Formula & System & Functional & Remark & Result \\
\hline
gas-phase reaction Fe(CO)4(thf) → Fe(CO)4 + THF & thf: tetrahydrofuran & a collision-limit estimate on r²SCAN-D4//PBE0-D3(BJ) & not checked against measurements; a ground state's spin is unsure & upper-bound log10 k(p→∞) at 200 °C, with k in s⁻¹ 10.9; upper-bound log10 k(p→∞) at 300 °C, with k in s⁻¹ 12.5 \\
gas-phase reaction B(tBu)3 → B(tBu)2 + tBu & - & a collision-limit estimate on r²SCAN-D4//PBE0-D3(BJ) & not checked against measurements & upper-bound log10 k(p→∞) at 200 °C, with k in s⁻¹ -6.9; upper-bound log10 k(p→∞) at 300 °C, with k in s⁻¹ -1.9; upper-bound log10 k(p→∞) at 400 °C, with k in s⁻¹ 1.7 \\
gas-phase reaction ZrCl3(Me-amd) → ZrCl3 + Me-amd & Me-amd: N,N'-dimethylacetamidinato & a collision-limit estimate on ωB97M-V//PBE0-D3(BJ) & not checked against measurements; unsure, as CCSD(T) disagrees & upper-bound log10 k(p→∞) at 200 °C, with k in s⁻¹ -31.6; upper-bound log10 k(p→∞) at 300 °C, with k in s⁻¹ -22.8; upper-bound log10 k(p→∞) at 400 °C, with k in s⁻¹ -16.7 \\
gas-phase reaction SiMe3(OEt) → SiMe3 + OEt & - & a collision-limit estimate on ωB97M(2)//PBE0-D3(BJ) & not checked against measurements & upper-bound log10 k(p→∞) at 200 °C, with k in s⁻¹ -35.0; upper-bound log10 k(p→∞) at 300 °C, with k in s⁻¹ -25.4; upper-bound log10 k(p→∞) at 400 °C, with k in s⁻¹ -18.7 \\